{"formula": "monoclinic Ga₅HfMnO₃₆Y₁₇", "sg": "Cm, monoclinic", "xc": "r²SCAN", "shear modulus G [GPa]": 69, "modulus of elasticity [GPa]": 180}
{"formula": "tetragonal GaGe₄Pt₈Si₃Ti₈", "sg": "I4̄m2, tetragonal", "xc": "r²SCAN", "shear modulus G [GPa]": 58, "modulus of elasticity [GPa]": 157}
{"formula": "tetragonal GaNiSn", "sg": "P4/nmm, tetragonal", "xc": "r²SCAN", "shear modulus G [GPa]": 42, "modulus of elasticity [GPa]": 111}
{"formula": "triclinic Ca₁₅O₄₈Ru₂Ti₁₅", "sg": "P1, triclinic", "xc": "r²SCAN", "shear modulus G [GPa]": 99, "modulus of elasticity [GPa]": 251}
{"formula": "triclinic MoP₂S", "sg": "P1̄, triclinic", "xc": "r²SCAN", "shear modulus G [GPa]": 52, "modulus of elasticity [GPa]": 129}
{"formula": "trigonal As₃GaIn₂", "sg": "P3m1, trigonal", "xc": "r²SCAN+rVV10", "shear modulus G [GPa]": 32, "modulus of elasticity [GPa]": 83}
{"formula": "monoclinic Ge₂Li₈Se₇Te", "sg": "Pm, monoclinic", "xc": "r²SCAN+rVV10", "shear modulus G [GPa]": 13, "modulus of elasticity [GPa]": 33}
{"formula": "Sr2Ca4Mn5TiO18", "sg": "P-3", "xc": "r²SCAN+U", "shear modulus G [GPa]": 100, "modulus of elasticity [GPa]": 255}